Computed values

Formula	System	Functional	Remark	Result
Re_5 cluster adsorbed on Pt(111)	most stable cluster geometry obtained, surface reaction not included	GGA-PBEsol	the same calculation in r2SCAN+rVV10 missed its lab check	Eb/n relative to isolated adatoms (positive = attractive) 1.37 eV; energy to remove one atom from the cluster as an isolated adatom 1.95 eV; E_form per atom (vs. bulk metal) 1.63 eV; per-atom atomisation energy of the adsorbed cluster into gas-phase atoms, leaving the clean slab 7.16 eV; energy required to break up into separate 3- and 2-atom clusters on the surface 2.70 eV
Ti_6 cluster on the bare buckled-dimer Si(100) surface in its p(2×2) cell	most stable cluster geometry obtained, surface reaction not included	rev-vdW-DF2	the same calculation in r2SCAN+rVV10 missed its lab check; an atom lies within the surface; the intact adatom is only metastable; a larger cell may hold a lower, longer shape; rests on an intact structure that is metastable against reacting with the surface; the flat form isn't level	Eb/n relative to isolated adatoms (positive = attractive) -0.10 eV; energy to remove one atom from the cluster as an isolated adatom -0.16 eV